Computed values

tetragonal MgZr2ScN (space group P4/mmm, #123), fixed ScZr2ZnN cell
functional: r2SCAN
mean nearest-neighbour (NN) spacing: 2.381 Å
mean distance d_avg of the 12 nearest atoms from the Mg site: 3.119 Å

CsCdBiCl6 (space group P312), on the lattice of TlCdBiCl6
functional: r2SCAN
mean nearest-neighbour (NN) spacing: 2.710 Å
mean distance d_avg of the 6 nearest atoms from the Cs site: 3.330 Å

hexagonal Na2Rb4PAs (space group P-6m2, #187), fixed K4Na2PAs cell
functional: r2SCAN
mean nearest-neighbour (NN) spacing: 3.235 Å
mean distance d_avg of the 11 nearest atoms from the Rb site: 3.495 Å

trigonal Al2CuPt2 (space group P3m1, #156), fixed Ni2CuAl2 cell
functional: r2SCAN
mean nearest-neighbour (NN) spacing: 2.328 Å
mean distance d_avg of the 11 nearest atoms from the Pt site: 2.522 Å

orthorhombic TiBaO3, under +4.5% shear between [010] and [001]
functional: r2SCAN
remark: doubtful: the cell may not be fully relaxed
mean nearest-neighbour (NN) spacing: 2.069 Å
shortest bond length from Ba to its first coordination sphere: 2.786 Å

rhombohedral AgBa2As (space group R-3m, #166), fixed Ba2AgP cell
functional: r2SCAN
mean nearest-neighbour (NN) spacing: 3.308 Å
mean distance d_avg of the 6 nearest atoms from the As site: 3.227 Å

2H-SnS2 (space group P-3m1, #164), +1.6% biaxial strain parallel to (10-10), zero out-of-plane strain
functional: HSE06+D3
mean nearest-neighbour (NN) spacing: 2.552 Å
shortest bond length from Sn to its first coordination sphere: 2.552 Å
largest Sn–ligand distance in the first coordination shell: 2.573 Å

tetragonal SnIn2MgN4 (space group I-42m, #121), fixed MgGa2SnN4 cell
functional: r2SCAN
mean nearest-neighbour (NN) spacing: 1.985 Å
mean distance d_avg of the 4 nearest atoms from the In site: 2.056 Å

trigonal V2HfS3Se3 (space group P3m1, #156), fixed HfSn2S3Se3 cell
functional: r²SCAN+D3(BJ)
mean nearest-neighbour (NN) spacing: 2.519 Å
mean distance d_avg of the 6 nearest atoms from the V site: 2.517 Å

BaSrCdTeO6 (space group Cm), on the lattice of BaSrZnTeO6
functional: PBEsol
mean nearest-neighbour (NN) spacing: 2.048 Å
mean distance d_avg of the 6 nearest atoms from the Cd site: 2.170 Å

tetragonal AlAuTe2 (space group I-42d, #122), fixed AuGaTe2 cell
functional: r2SCAN
mean nearest-neighbour (NN) spacing: 2.670 Å
mean distance d_avg of the 4 nearest atoms from the Al site: 2.646 Å

rhombohedral Ti2WHfC4 (space group R3m, #160), fixed TaWTi2C4 cell
functional: r2SCAN
mean nearest-neighbour (NN) spacing: 2.172 Å
mean distance d_avg of the 6 nearest atoms from the Hf site: 2.247 Å